{"formula": "SiClI2 adsorbed on Ru/Si-terminated CsCl-type RuSi(110)", "xc": "rev-vdW-DF2", "shortest adsorbate-to-substrate Si–Ru bond distance [Å]": 2.32, "shortest adsorbate-to-substrate I–Ru bond distance [Å]": 2.80, "chlorine–silicon bond length in the adsorbate [Å]": 2.08, "length of the longest Si-I bond within the adsorbed species [Å]": 2.75}
{"formula": "SiH3(NEt2) adsorbed on Ru(0001), with a full layer of H in fcc hollows", "case": "molecularly adsorbed at 0.99 per nm²", "xc": "rev-vdW-DF2", "shortest Si(adsorbate)-Ru(surface) bond length [Å]": 2.41}